{"compound": "orthorhombic In1 S3 Sc1", "space_group": "Cmc21", "system": "conduction-band electrons", "method": "HSE06 + spin-orbit coupling", "absolute Seebeck coefficient S(T = 600 K) at doping level N = 1e+18 cm⁻³ [uV/K]": -704, "absolute Seebeck coefficient S(T = 600 K) at doping level N = 1e+19 cm⁻³ [uV/K]": -506, "absolute Seebeck coefficient S(T = 600 K) at doping level N = 1e+20 cm⁻³ [uV/K]": -312, "absolute Seebeck coefficient S(T = 600 K) at doping level N = 1e+21 cm⁻³ [uV/K]": -130}
{"compound": "monoclinic Ca2 N8 Si5", "space_group": "Cc", "method": "r2SCAN", "elastic constant C11 [GPa]": 328, "elastic constant C12 [GPa]": 128, "elastic constant C13 [GPa]": 105, "elastic constant C22 [GPa]": 322, "elastic constant C23 [GPa]": 100, "elastic constant C33 [GPa]": 276}